* InYTe2 (R3m): MACE-MPA-0 (machine-learned potential) frequency of the lowest Γ-point optical mode (negative values denote imaginary frequencies) 47.47 1/cm